{"compound": "conversion of adsorbed W(OH)F4 and adsorbed hydrogen into adsorbed WF4 and adsorbed H2O on W(110)", "method": "optB88-vdW//rev-vdW-DF2", "remark": "the same calculation in rev-vdW-DF2 missed its lab check; the saddle is only one stage's, and another may be higher; DFT didn't follow the whole path", "transition-state energy relative to the separately adsorbed reactants [eV]": 1.85}
{"compound": "conversion of adsorbed Ru(C2H5) and adsorbed oxygen into adsorbed Ru(CH3CH) and adsorbed OH on Ru(10-15)", "method": "r2SCAN+rVV10//rev-vdW-DF2", "remark": "the same calculation in rev-vdW-DF2 missed its lab check", "transition-state energy relative to the separately adsorbed reactants [eV]": 1.25}